DFT results

Compound; Space group; Method; Barrier to splitting gaseous NH3 by a learned potential, which relaxed the structures [eV]; Barrier to splitting adsorbed NH3 by a learned potential, which relaxed the structures [eV]
La1 Ni1 Zn1(11-21) slab; P-62m; PET-MAD (on structures that it relaxed, not DFT); 0.00; 0.67